Calculated properties

With r²SCAN, we obtain for Mo15 O56 P1 Tc1 Zn7 (P1) an atomic volume of 17.7 A^3/atom.
With r²SCAN, we obtain for Co1 Nd1 Si1 (P4/nmm) (remark: 4f moments left out) a net magnetization of 0.00 μB/atom.
Calculations on a neutral O vacancy in PbPa2O6 (Immm) (O-rich) with r²SCAN yield an energy of formation of 4.09 eV.
Calculations on Ba1 N3 Th2 (P-3m1) (spin-unpolarized) with r²SCAN yield a mass per unit volume of 9.32 g/cc, an atomization energy per atom of 6.26 eV per atom and a density of states at the Fermi level of 0.256 per eV per atom.
Calculations on the (11-20) facet of hP6-WB2 with r²SCAN yield a workfunction of 4.34 eV.
Calculations on Bi7 Ga15 Ir1 O36 Tl1 (P1) with r²SCANh (remark: the magnetic order is undecided) yield a site magnetic moment (max.) of 0.48 Bohr magnetons and a saturation magnetization of 0.03 T.
With r²SCAN, we obtain for Sr2FeCrO8 (P-1) an E_f of -2.21 eV per atom.
With r²SCAN+rVV10, we obtain for Ca3 Mg2 Te5 (P63/mmc) a shear elastic modulus of 28 GPa and a Young's modulus E of 69 GPa.
With RPBE, we obtain for the (110) facet of Co1 Mn2 Ni1 (Fm-3m) (slab: large) a hydrogen adsorption energy calculated with the RPBE functional of -0.67 eV, a nitrogen adsorption energy calculated with the RPBE functional of -0.95 eV and a ΔE_H* − ΔE_N* (RPBE) of 0.29 eV.
With r²SCAN, we obtain for the (100) surface of TiMoAl2 (I4/mmm) a surface energy per unit area of 1.92 J m-2.
With r²SCAN, we obtain for VSbO5 (P212121) an E_f of -1.99 eV per atom.
Calculations on B1 In1 Ir2 (P-62m) with r²SCAN yield an E_f of -0.29 eV per atom.
Calculations on As1 Hf13 Lu3 Te31 (P3m1) with r²SCAN yield a shear elastic modulus of 13 GPa and a Young's modulus E of 32 GPa.
With r²SCANh, we obtain for B1 Cu1 Mg12 S14 (P1) a net magnetization of 0.00 μB/atom.
Calculations on ZrTiIn2 (I4/mmm) with r²SCAN yield an E_f of -0.35 eV per atom.
Calculations on Ag1 Ba3 Cu1 (C2/m) with r²SCAN+rVV10 yield a computed band gap of 0.00 eV.